{"formula": "KCuAuBr6 (potassium copper gold bromide)", "sg": "P1", "xc": "r2SCAN+U+rVV10", "nearest neighbours (Cu–Br) [Å]": 2.36, "nearest neighbours (Au–Br) [Å]": 2.43, "nearest neighbours (K–Br) [Å]": 3.17}
{"formula": "Sc8As3Te4Se", "sg": "R-3m", "xc": "DFT-r2SCAN", "nearest neighbours (Sc–As) [Å]": 2.68, "nearest neighbours (Sc–Se) [Å]": 2.75, "nearest neighbours (Sc–Te) [Å]": 2.95}
{"formula": "Li4GeV2SiO10", "sg": "P-4m2", "xc": "r2SCAN+U", "nearest neighbours (Si–O) [Å]": 1.63, "nearest neighbours (V–O) [Å]": 1.64, "nearest neighbours (Ge–O) [Å]": 1.75, "nearest neighbours (Li–O) [Å]": 2.04}
{"formula": "intermetallic ZrCo2GaAl4", "sg": "I4/mmm", "xc": "DFT-r2SCAN", "nearest neighbours (Co–Al) [Å]": 2.37, "nearest neighbours (Zr–Ga) [Å]": 2.79}
{"formula": "intermetallic La3YSn2", "sg": "Ibam", "xc": "DFT-r2SCAN", "nearest neighbours (Y–Sn) [Å]": 3.28, "nearest neighbours (La–Sn) [Å]": 3.36}
{"formula": "Ca5Ga2Al", "sg": "I4/mcm", "xc": "DFT-r2SCAN", "nearest neighbours (Ga–Ga) [Å]": 2.46, "nearest neighbours (Ca–Ga) [Å]": 3.17, "nearest neighbours (Ca–Al) [Å]": 3.36}
{"formula": "Tl6OsF12 (thallium osmium fluoride)", "sg": "P-1", "xc": "DFT-r2SCAN", "nearest neighbours (Os–F) [Å]": 1.89, "nearest neighbours (Tl–F) [Å]": 2.13}
{"formula": "Tl2WOCl5", "sg": "I4mm", "xc": "r2SCAN+U+rVV10", "nearest neighbours (W–O) [Å]": 1.71, "nearest neighbours (W–Cl) [Å]": 2.40, "nearest neighbours (Tl–Cl) [Å]": 3.36}
{"formula": "C12H12O4", "sg": "P-1", "xc": "r2SCAN+rVV10", "nearest neighbours (C–H) [Å]": 1.08, "nearest neighbours (C–O) [Å]": 1.22, "nearest neighbours (C–C) [Å]": 1.35}
{"formula": "C26H8F2N4S4", "sg": "P-1", "xc": "r2SCAN+rVV10", "nearest neighbours (C–H) [Å]": 1.08, "nearest neighbours (C–N) [Å]": 1.16, "nearest neighbours (C–F) [Å]": 1.33, "nearest neighbours (C–C) [Å]": 1.35, "nearest neighbours (C–S) [Å]": 1.72}
{"formula": "Sc2Co5GaB2", "sg": "P4/mbm", "xc": "DFT-r2SCAN", "nearest neighbours (Co–B) [Å]": 2.05, "nearest neighbours (Co–Ga) [Å]": 2.50, "nearest neighbours (Sc–B) [Å]": 2.50}
{"formula": "KLaZrO4 (potassium lanthanum zirconium oxide)", "sg": "P-421m", "xc": "DFT-r2SCAN", "nearest neighbours (Zr–O) [Å]": 1.90, "nearest neighbours (La–O) [Å]": 2.32, "nearest neighbours (K–O) [Å]": 2.67}
{"formula": "intermetallic PtZnGa", "sg": "P42/mmc", "xc": "DFT-r2SCAN", "nearest neighbours (Pt–Ga) [Å]": 2.56, "nearest neighbours (Pt–Zn) [Å]": 2.56}
{"formula": "K3TlBr6 (potassium thallium bromide)", "sg": "P21/c", "xc": "r2SCAN+rVV10", "nearest neighbours (Tl–Br) [Å]": 2.74, "nearest neighbours (K–Br) [Å]": 3.17}
{"formula": "LiFe3Cl8 (lithium iron chloride)", "sg": "C2/m", "xc": "r2SCAN+U+rVV10", "nearest neighbours (Fe–Cl) [Å]": 2.39, "nearest neighbours (Li–Cl) [Å]": 2.51}
{"formula": "La3Ni2Si2N3", "sg": "I4/mmm", "xc": "DFT-r2SCAN", "nearest neighbours (Si–N) [Å]": 1.76, "nearest neighbours (Ni–Si) [Å]": 2.27, "nearest neighbours (La–N) [Å]": 2.49}